r2SCAN molecular dynamics run on aminated monoclinic HfO2(001), with 3.8 bridging NH2 and 3.8 bridging OH per nm², then modified (added HCl: 1.9 per nm²), recoil ejection of HfCl from the surface, kick along the outward normal to the group HfCl as a whole with ligands that it shared with its neighbours, which has 6 Hf-O and 1 Cl-Hf bonds to the surface and whose Hf lies 3.18 Å below the highest atom, 1.06 nm² cell at 0 K (remark: not checked against measurements; may be off, as the trajectory didn't conserve energy well; it passes close to another atom; the threshold for a recoil of one of its atoms alone could be quite different) finished: Eth for ejection of Hf as HfCl(OH)3 = 24.5 eV
r2SCAN molecular dynamics run on Si0.5Ge0.5(100) (2×1), H-capped on every dimer atom, with 6.5 nm⁻² of the H exchanged for F, recoil ejection of Si from the surface, kick along the outward normal to the Si atom and not to its ligands, which has 3 Si-F and 1 Si-Ge bonds to the surface or its ligands and lies 0.98 Å below the highest atom, 1.22 nm² cell at 0 K (remark: not checked against measurements; may be off, as the trajectory didn't conserve energy well; it passes close to another atom) finished: Eth for ejection of Si as SiF3 = 5.40 eV
r2SCAN molecular dynamics run on initially bare Si(111), with adatoms and rest atoms (2×2), then modified (added H: 1.3 per nm²), recoil ejection of SiH from the surface, whole SiH group kicked along the outward surface normal, 3 Si–Si bonds to the surface, group's Si atom 1.49 Å below the topmost atom, 1.54 nm² cell, 0 K (remark: this method missed its lab check on differences between elements' cohesive energies) finished: Eth for recoil ejection = 8.88 eV, threshold recoil energy / frozen-atom removal energy = 1.27
r2SCAN molecular dynamics run on α-cristobalite SiO2 (101) face, 4.9 single silanols per square nanometre, after adding 1.2 HF units per square nanometre, recoil ejection of H2O from the surface, non-covalently held H2O, kicked as one body along the outward surface normal, H depth 0.12 Å from the topmost atom, 1.63 nm² cell, 0 K (remark: not checked against measurements; may be off, as the trajectory didn't conserve energy well; the threshold for a recoil of one of its atoms alone could be quite different) finished: Eth for recoil ejection = 0.830 eV, threshold recoil energy / frozen-atom removal energy = 0.96
r2SCAN molecular dynamics run on clean (100)-oriented copper surface, recoil ejection of Cu from the surface, momentum imparted at polar angle 25° from the outward normal, azimuth random among open directions, to the outermost Cu (8 Cu–Cu bonds to the surface), cell area 1.01 nm², T = 0 K (remark: this method missed its lab check on differences between elements' cohesive energies; may be off, as the trajectory didn't conserve energy well; a weaker kick sends it skimming sideways, and might free it in the end) finished: Eth for recoil ejection = 6.62 eV, threshold recoil energy / frozen-atom removal energy = 1.46